DFT results

When Nd2SmPa3O12 in P-3m1 is calculated with r²SCAN, the G is 89 GPa and the Young modulus is 232 GPa.